Computed values

compound, symmetry, system, theory, remark, result
Y16VRh15, Fm-3m, -, r²SCAN, -, volume 20.1 A^3/atom
MgSnO3, R32, -, r²SCAN, -, theoretical density 5.64 g/cm^3; energy above the convex hull of competing phases 22 meV atom⁻¹; cohesion energy 4.99 eV/atom
tetragonal Th₂Ag, "I4/mcm, #140", (332) facet, r2SCAN+rVV10, -, surface energy per unit area 1.39 J/m^2
tetragonal CuHg₂GaS₄, "I4̄2m, #121", -, r2SCAN+rVV10, -, compression modulus 73 GPa
orthorhombic HoNiSi₂, "Cmcm, #63", -, r²SCAN, -, E_f -0.88 eV/atom
Ca2Ta2O7, Imma, (110) surface, r²SCAN, may be polar, surface energy per unit area 1.35 J/m^2
MnAl6, Cmcm, compare: mixture, RPBE against the same mixture relaxed again, -, RPBE formation energy with respect to the mixture of competing phases -19 meV atom⁻¹
orthorhombic Er₃Fe₄Ge₄, "Immm, #71", -, r²SCAN, 4f moments left out, largest atomic magnetic moment 2.63 μ_B; saturation magnetisation μ_0M_s 0.00 T; abs((N_↑ − N_↓)/(N_↑ + N_↓)) at E_F 0.00 %; energy change from FM to the most stable non-FM ordering -79 meV per magnetic atom
tetragonal PrPd₅Al₂, "I4/mmm, #139", -, r²SCAN, -, volume 16.4 A^3/atom
MnIrSi, Pnma, (100) surface, r²SCAN, -, surface energy per unit area 1.85 J/m^2
tetragonal TaCu, "P4/nmm, #129", -, r2SCAN+rVV10, -, E_f 0.15 eV/atom
Ba7SrSn8O16, P1, -, r2SCANh, -, volume 19.4 A^3/atom